{"compound": "BaTiO3 (barium titanate)", "space_group": "C222_1", "lab value": "BaTiO3 (P4mm): formation enthalpy = -397.6 kcal/mol (298 K)", "method": "LDA", "remark": "doubtful: it includes the strain energy of another functional's geometry", "formation energy [eV per atom]": -3.54}
{"compound": "RbLi2F3", "space_group": "Immm", "system": "(100) surface, 5.8 Å film", "method": "mBEEF", "electron affinity [eV]": 1.01}
{"compound": "CuI2O6", "space_group": "P21/m", "system": "neutral O vacancy (site 3 of 4), 36-atom cell, from the pure elements", "method": "rVV10", "formation energy [eV]": 1.76}
{"compound": "La6CSb2", "system": "(111) film, about 12 Å thick (on the ordered crystal's own axes), with Gd for the outermost La", "method": "HSE06", "calculated band gap [eV]": 0.00}
{"compound": "Pt2Si", "space_group": "I4/mmm", "system": "Zn substituting for Pt, 1 in 16", "method": "MS-PBEl", "remark": "doubtful: it includes the strain energy of another functional's geometry", "substitution energy [eV]": 1.69}
{"compound": "delta-Al3Ni2", "space_group": "P-3m1", "system": "Pt_Ni, substituted fraction x = 1/12", "method": "r²SCAN", "substitution energy [eV]": -0.94}
{"compound": "RuO2", "space_group": "P42/mnm", "method": "PBEsol", "density of states within about 0.4 eV of the Fermi level [states/eV per atom]": 0.684}
{"compound": "Mg3Y3CuSi2", "space_group": "P-62m", "system": "Mg_Si^×, 27-atom supercell", "method": "r²SCAN", "mean outward shift of the defect site's first shell of neighbours [Å]": 0.080, "largest shift of a host atom [Å]": 0.096}
{"compound": "RbCoBiCl6(11-20) surface", "space_group": "P312", "system": "10.0-Å-thick slab", "method": "r²SCAN", "calculated band gap [eV]": 1.20}
{"compound": "YAlSn2", "space_group": "P4/mmm", "method": "PBEsol", "density of states within about 0.4 eV of the Fermi level [states/eV per atom]": 0.460}
{"compound": "BaSr2Pd", "space_group": "Cmcm", "system": "(001) surface, 5.2 Å film", "method": "r²SCAN", "surface energy [J/m²]": 0.39}
{"compound": "CuNb2O6", "space_group": "P-1", "system": "(100) surface, 7.3 Å film", "method": "PBEsol", "remark": "not the ground state", "ionization energy [eV]": 5.82}